First-principles data

crystal, space group, system, functional, remark, core-level Sb 3d binding-energy shift (relative to the perfect crystal) [eV], initial-state part of the Sb 3d shift (relative to the perfect crystal) [eV], final-state (screening) part of the Sb 3d shift (relative to the perfect crystal) [eV]
zinc-blende gallium antimonide, "F-43m, no. 216", "vacancy-vacancy pair (VSb–VGa), charge 0, atom: Sb with 4 Ga at 2.62 to 2.69 Å, 4.4 Å from the defect", r2SCAN ΔSCF, "such values missed their lab check, which had only other elements; one k-point can split like atoms by about 0.3 eV", 0.24, 0.25, -0.01